Simulation summary

Ti3MgLi2Sb2Te3 in P63mc was studied in DFT-r2SCAN, where its volumetric mass density equals 5.24 g cm⁻³, its decomposition energy (negative if stable) equals 90 meV atom⁻¹, its energy of cohesion equals 3.59 eV per atom and its electronic DOS g(E_F) equals 0.14 per eV per atom.
Within r2SCAN+rVV10, ScGe3As5 in C2/m is found to have a volumetric mass density of 5.06 g cm⁻³, a decomposition energy (negative if stable) of 155 meV atom⁻¹, an energy of cohesion of 3.77 eV per atom and an electronic DOS g(E_F) of 0.14 per eV per atom.
Within r2SCAN+rVV10, TiPt2SiS6 in Pm is found to have a volumetric mass density of 5.21 g cm⁻³, a decomposition energy (negative if stable) of 48 meV atom⁻¹, an energy of cohesion of 4.88 eV per atom and an electronic DOS g(E_F) of 0.05 per eV per atom.
Within DFT-r2SCAN, MgIn2S4 in Fd-3m is found to have a volumetric mass density of 4.03 g cm⁻³, a decomposition energy (negative if stable) of -10 meV atom⁻¹ and an energy of cohesion of 3.66 eV per atom. When MgIn2S4 (Fd-3m) is measured, the density is 4.132 g/cm³ (spinel, X-ray density).
Within DFT-r2SCAN, Fe2Cu4K2S5 in Cmmm is found to have a volumetric mass density of 4.26 g cm⁻³, a decomposition energy (negative if stable) of 75 meV atom⁻¹, an energy of cohesion of 3.83 eV per atom and an electronic DOS g(E_F) of 0.30 per eV per atom.
Within DFT-r2SCAN, SnMgP2 in Pmc21 is found to have a volumetric mass density of 3.41 g cm⁻³ and an energy of cohesion of 3.33 eV per atom.
Within DFT-r2SCAN, FeRhSb in F-43m is found to have a volumetric mass density of 8.44 g cm⁻³, a decomposition energy (negative if stable) of 123 meV atom⁻¹, an energy of cohesion of 4.45 eV per atom and an electronic DOS g(E_F) of 0.39 per eV per atom.
Cr3Li2Si3 in P63/mcm was studied in DFT-r2SCAN, where its volumetric mass density equals 4.08 g cm⁻³, its energy of cohesion equals 3.53 eV per atom and its electronic DOS g(E_F) equals 0.343 per eV per atom.
Within DFT-r2SCAN, Be2Co in P6/mmm is found to have a volumetric mass density of 5.01 g cm⁻³, a decomposition energy (negative if stable) of 22 meV atom⁻¹, an energy of cohesion of 4.31 eV per atom and an electronic DOS g(E_F) of 0.30 per eV per atom.
CoK2O3 in Cmcm was studied in DFT-r2SCAN, where its volumetric mass density equals 2.86 g cm⁻³, its decomposition energy (negative if stable) equals 31 meV atom⁻¹ and its energy of cohesion equals 3.96 eV per atom.
ScTi2Mn in Immm was studied in DFT-r2SCAN, where its volumetric mass density equals 4.44 g cm⁻³, its decomposition energy (negative if stable) equals 103 meV atom⁻¹, its energy of cohesion equals 4.12 eV per atom and its electronic DOS g(E_F) equals 1.08 per eV per atom.
TcMoBr7 in P-1 was studied in r2SCAN+rVV10, where its volumetric mass density equals 4.86 g cm⁻³, its decomposition energy (negative if stable) equals 8 meV atom⁻¹ and its energy of cohesion equals 3.21 eV per atom.
Within r2SCAN+rVV10, Ru2IrO7 in Cc is found to have a volumetric mass density of 8.07 g cm⁻³, a decomposition energy (negative if stable) of 32 meV atom⁻¹, an energy of cohesion of 5.12 eV per atom and an electronic DOS g(E_F) of 0.46 per eV per atom.
Within DFT-r2SCAN, Sn3AlAg2Ge3 in Pmma is found to have a volumetric mass density of 6.17 g cm⁻³, a decomposition energy (negative if stable) of 60 meV atom⁻¹, an energy of cohesion of 3.38 eV per atom and an electronic DOS g(E_F) of 0.14 per eV per atom.
ZnCrNb2B4 in Pmmm was studied in DFT-r2SCAN, where its volumetric mass density equals 6.92 g cm⁻³, its decomposition energy (negative if stable) equals 170 meV atom⁻¹, its energy of cohesion equals 5.77 eV per atom and its electronic DOS g(E_F) equals 0.38 per eV per atom.
Within DFT-r2SCAN, TiSc2Si in Pbcm is found to have a volumetric mass density of 3.44 g cm⁻³, a decomposition energy (negative if stable) of 18 meV atom⁻¹, an energy of cohesion of 4.89 eV per atom and an electronic DOS g(E_F) of 0.60 per eV per atom.
Ta2Os3In in P-3m1 was studied in DFT-r2SCAN, where its volumetric mass density equals 18.03 g cm⁻³, its decomposition energy (negative if stable) equals 112 meV atom⁻¹, its energy of cohesion equals 7.28 eV per atom and its electronic DOS g(E_F) equals 0.85 per eV per atom.
Within r2SCAN+rVV10, BiVTa2 in I4/mcm is found to have a volumetric mass density of 13.91 g cm⁻³, a decomposition energy (negative if stable) of 287 meV atom⁻¹, an energy of cohesion of 5.81 eV per atom and an electronic DOS g(E_F) of 0.80 per eV per atom.
Ta6Zr2O19 in P63/mcm was studied in r2SCAN+rVV10, where its volumetric mass density equals 7.89 g cm⁻³ and its energy of cohesion equals 7.55 eV per atom.
Within DFT-r2SCAN, CuAgY2O4 in P-6m2 is found to have a volumetric mass density of 5.39 g cm⁻³, a decomposition energy (negative if stable) of 76 meV atom⁻¹ and an energy of cohesion of 5.83 eV per atom.
AlMn4F15 in C2/c was studied in r2SCAN+U, where its volumetric mass density equals 3.63 g cm⁻³ and its decomposition energy (negative if stable) equals 14 meV atom⁻¹.
Within r2SCAN+U, chromium vanadate in P2/c is found to have a volumetric mass density of 4.81 g cm⁻³ and a decomposition energy (negative if stable) of 46 meV atom⁻¹.
InSbO3 in R3m was studied in r2SCAN+rVV10, where its volumetric mass density equals 6.09 g cm⁻³, its decomposition energy (negative if stable) equals 86 meV atom⁻¹ and its energy of cohesion equals 4.39 eV per atom.
Within r2SCAN+rVV10, Bi2Sb2TeSe5 in Pm is found to have a volumetric mass density of 6.74 g cm⁻³, a decomposition energy (negative if stable) of 8 meV atom⁻¹ and an energy of cohesion of 3.00 eV per atom.
ZnBa2P2 in Ibam was studied in DFT-r2SCAN, where its volumetric mass density equals 4.65 g cm⁻³, its decomposition energy (negative if stable) equals -53 meV atom⁻¹ and its energy of cohesion equals 3.57 eV per atom.
Mo2WO7 in P63 was studied in r2SCAN+rVV10, where its volumetric mass density equals 7.27 g cm⁻³, its decomposition energy (negative if stable) equals 74 meV atom⁻¹ and its energy of cohesion equals 6.19 eV per atom.
Within DFT-r2SCAN, CoSc2VN4 in P-1 is found to have a volumetric mass density of 4.81 g cm⁻³, a decomposition energy (negative if stable) of 74 meV atom⁻¹, an energy of cohesion of 5.93 eV per atom and an electronic DOS g(E_F) of 0.21 per eV per atom.
Zr3LaN5 in R3m was studied in DFT-r2SCAN, where its volumetric mass density equals 6.58 g cm⁻³, its decomposition energy (negative if stable) equals 122 meV atom⁻¹ and its energy of cohesion equals 6.68 eV per atom.
Within r2SCAN+U, CoCaO2 in P63mc is found to have a volumetric mass density of 4.14 g cm⁻³ and a decomposition energy (negative if stable) of 90 meV atom⁻¹.
Mo2Sb3P2 in P1 was studied in r2SCAN+rVV10, where its volumetric mass density equals 6.76 g cm⁻³, its decomposition energy (negative if stable) equals 50 meV atom⁻¹, its energy of cohesion equals 4.29 eV per atom and its electronic DOS g(E_F) equals 0.30 per eV per atom.
CsSrFe3O6 in P21 was studied in r2SCAN+U, where its volumetric mass density equals 4.05 g cm⁻³ and its decomposition energy (negative if stable) equals -4 meV atom⁻¹.
Within DFT-r2SCAN, Al5NiMg in P2/m is found to have a volumetric mass density of 3.20 g cm⁻³, a decomposition energy (negative if stable) of 20 meV atom⁻¹, an energy of cohesion of 3.70 eV per atom and an electronic DOS g(E_F) of 0.27 per eV per atom.